crystal; symmetry; system; functional; remark; result
Rh2Zr (100) surface; Pnma; film 8.3 angstroms in thickness; HSEsol; -; density of states N(E) averaged over approximately E_F ± 0.2 eV 0.448 states/eV per atom
GaPd6Ca2 (001) surface; C2/m; film 17.6 angstroms in thickness; DFT-PBEsol; -; density of states N(E) averaged over approximately E_F ± 0.2 eV 0.406 states/eV per atom
BaRu2Ge2; Fddd; (100) surface, 11.0 Å film; DFT-r2SCAN; -; density of states N(E) averaged over approximately E_F ± 0.2 eV 0.570 states/eV per atom
La2CoMnO6; P21/c; (010) surface, 10.8 Å film; SOGGA; -; "density of states N(E) averaged over approximately E_F ± 0.2 eV 0.478 states/eV per atom; spin polarisation near the Fermi level -96.65 %; maximum local spin moment 2.758 μ_B"
Y2IrNi; Fm-3m; (110) surface, 4.8 Å film; BLYP; -; density of states N(E) averaged over approximately E_F ± 0.2 eV 0.602 states/eV per atom
Fe2NiSe4; -; (001)-oriented slab, with a thickness of about 10 Å; DFT-r2SCAN; doubtful; "density of states N(E) averaged over approximately E_F ± 0.2 eV 0.635 states/eV per atom; spin polarisation near the Fermi level -24.79 %; maximum local spin moment 2.910 μ_B"
NiCoFe3; P4mm; -; vdW-DF-C09; -; "density of states N(E) averaged over approximately E_F ± 0.2 eV 1.292 states/eV per atom; spin polarisation near the Fermi level 16.35 %; maximum local spin moment 2.515 μ_B"
Cu5Ru (100) surface; C2/m; film 11.5 angstroms in thickness; r2SCAN+SOC; -; density of states N(E) averaged over approximately E_F ± 0.2 eV 0.508 states/eV per atom
V2PdTe6; C2/m; 2D slab, 2-layer stack; rVV10; -; "density of states N(E) averaged over approximately E_F ± 0.2 eV 0.696 states/eV per atom; spin polarisation near the Fermi level 28.58 %; maximum local spin moment 1.364 μ_B"
In5N2As2Sb; Cm; -; DFT-HSE06; -; density of states N(E) averaged over approximately E_F ± 0.2 eV 0.057 states/eV per atom
Zn2NiPd3 (010) surface; Cmmm; film 6.3 angstroms in thickness; DFT-r2SCAN; -; "density of states N(E) averaged over approximately E_F ± 0.2 eV 0.452 states/eV per atom; spin polarisation near the Fermi level -34.16 %; maximum local spin moment 1.047 μ_B"
V2CoNi2Si4; I4mm; (100) surface, 3.8 Å film; DFT-r2SCAN; -; density of states N(E) averaged over approximately E_F ± 0.2 eV 0.647 states/eV per atom
CaCu2Al; -; (11-20) film, about 10 Å thick, with Si for the outermost Al; DFT-HSE06; -; density of states N(E) averaged over approximately E_F ± 0.2 eV 0.305 states/eV per atom
ZnAu3 (11-20) surface; P-6m2; film 5.8 angstroms in thickness; DFT-HSE06; doubtful; density of states N(E) averaged over approximately E_F ± 0.2 eV 0.346 states/eV per atom
GaCuAuSc; F-43m; -; DFT (LDA); -; "density of states N(E) averaged over approximately E_F ± 0.2 eV 0.381 states/eV per atom; Fermi velocity averaged over the Fermi surface 6.261 10⁵ m/s"
Ag6LaBa2; -; (10-10)-oriented slab, approximately 7 Å in thickness, {11-20}-oriented in the parent hexagonal frame, cadmium in place of the outermost silver; DFT-r2SCAN; doubtful; density of states N(E) averaged over approximately E_F ± 0.2 eV 0.917 states/eV per atom
AuCo2Sc4 (0001) surface; R-3m; film 14.2 angstroms in thickness; DFT (LDA); -; density of states N(E) averaged over approximately E_F ± 0.2 eV 0.694 states/eV per atom
La2CuZnSi2; P-6m2; (11-20) surface, 4.2 Å film; DFT-HSE06; -; density of states N(E) averaged over approximately E_F ± 0.2 eV 0.744 states/eV per atom
TaZrC2 (100) surface; P4/nmm; film 9.6 angstroms in thickness; r2SCAN+SOC; doubtful; density of states N(E) averaged over approximately E_F ± 0.2 eV 0.387 states/eV per atom
Mo3Ti2; C2/m; -; WC; -; density of states N(E) averaged over approximately E_F ± 0.2 eV 1.074 states/eV per atom
ScPdAu4; C2/m; (010) surface, 4.3 Å film; v2-sregTM; -; density of states N(E) averaged over approximately E_F ± 0.2 eV 0.651 states/eV per atom
Ag2RhMg3; -; (101)-oriented slab, approximately 9 Å thick, indexed in the ordered unit cell, with Au on the outermost Ag sites; DFT-HSE06; -; density of states N(E) averaged over approximately E_F ± 0.2 eV 0.334 states/eV per atom
BaMn2Bi2; I4/mmm; (101) surface, 4.3 Å film; DFT-PBEsol; not the ground state; "density of states N(E) averaged over approximately E_F ± 0.2 eV 0.801 states/eV per atom; spin polarisation near the Fermi level -10.82 %; maximum local spin moment 3.683 μ_B"
Zn5Hf4Sc; P4/mmm; -; DFT-HSE06; -; density of states N(E) averaged over approximately E_F ± 0.2 eV 0.356 states/eV per atom
NiCu2Al2; -; (010) film, about 7 Å thick ({001} on the underlying tetragonal axes); DFT-HSE06; doubtful; density of states N(E) averaged over approximately E_F ± 0.2 eV 0.248 states/eV per atom
CaPt3P; I4mm; -; HSEsol+SOC; -; density of states N(E) averaged over approximately E_F ± 0.2 eV 0.486 states/eV per atom
Pt2MgSi2 (010) surface; C2/m; film 3.4 angstroms in thickness; DFT-PBEsol; -; density of states N(E) averaged over approximately E_F ± 0.2 eV 0.618 states/eV per atom
IrCo2Pt; P4/nmm; (100) surface, 7.4 Å film; DFT-PBEsol; -; "density of states N(E) averaged over approximately E_F ± 0.2 eV 1.582 states/eV per atom; spin polarisation near the Fermi level -20.79 %; maximum local spin moment 1.884 μ_B"
BiInAg (110) surface; F-43m; film 4.8 angstroms in thickness; PBEsol+D3(BJ); doubtful; density of states N(E) averaged over approximately E_F ± 0.2 eV 0.568 states/eV per atom
Al3PdRh2Zr3; P-62m; -; DFT-PBEsol; -; density of states N(E) averaged over approximately E_F ± 0.2 eV 0.494 states/eV per atom
ZnSr (001) surface; Pnma; film 6.2 angstroms in thickness; optB88-vdW; doubtful; density of states N(E) averaged over approximately E_F ± 0.2 eV 0.740 states/eV per atom
Sc2SbS; R3m; (11-20) surface, 9.3 Å film; DFT-HSE06; -; density of states N(E) averaged over approximately E_F ± 0.2 eV 0.183 states/eV per atom